First-principles data

[HSE06 hybrid DFT] KCaBr3 in Cmcm, orthorhombic: atomic volume = 33.2 Å^3/atom